{"compound": "Cs2RbKHf2Mo2N8", "space_group": "P21", "system": "(011) surface", "method": "r²SCAN", "surface formation energy [J m-2]": 1.18}